crystal, space group, functional, cell volume per atom [Å³ per atom]
MoTa2Ti, F-43m, r2SCAN, 17.0